PtSBr2 in P21/m (-1% (100) biaxial strain) was studied in r²SCAN+rVV10, where its unit cell dimension a equals 7.656 Å, its b equals 3.458 Å, its c lattice constant equals 7.547 Å, its ρ equals 6.533 g/cm³, its average nearest-neighbour interatomic distance equals 2.331 Å and its shortest center-to-vertex distance in the Pt coordination polyhedron equals 2.280 Å.

Within DFT (r2SCAN), Al3As2Sb in P3m1 (at 4 GPa) is found to have a unit cell dimension a of 4.046 Å, a c lattice constant of 20.07 Å, a ρ of 4.115 g/cm³, an average nearest-neighbour interatomic distance of 2.464 Å, a shortest center-to-vertex distance in the Sb coordination polyhedron of 2.554 Å and a distance from Sb to its farthest first-shell neighbor of 2.620 Å.